Calculated properties

- Al2MoTe4 (space group R-3m): r²SCAN+rVV10 ΔH_f -0.3 eV/atom
- Fe6RhGaN2 (space group R-3m, #166): r2SCAN ΔH_f -0.1 eV/atom
- CrRu2 (space group Cmcm): r2SCAN ΔH_f 0.1 eV/atom
- MgMn2MoO6 (space group Pna21, #33): r²SCAN+U ΔH_f -2.2 eV/atom
- CuCo3O4 (space group Cmcm): r²SCAN+U ΔH_f -1.1 eV/atom
- Na2ZnBe2O4 (space group Cm, #8): r2SCAN ΔH_f -2.0 eV/atom
- BeGeN2 (space group Pmc21, #26): r2SCAN ΔH_f -0.8 eV/atom
- Li2NiP4O12 (space group P-1, #2): HSE06 ΔH_f -2.3 eV/atom
- Rb2FeAl3 (space group P-1, #2): r2SCAN ΔH_f -0.1 eV/atom
- GaTiAsO6 (space group Pna21): r²SCAN+rVV10 ΔH_f -2.2 eV/atom
- P2O2Te (space group P1, #1): r²SCAN+rVV10 ΔH_f -1.2 eV/atom
- Sr3MoTe5 (space group P-1, #2): r²SCAN+rVV10 ΔH_f -1.4 eV/atom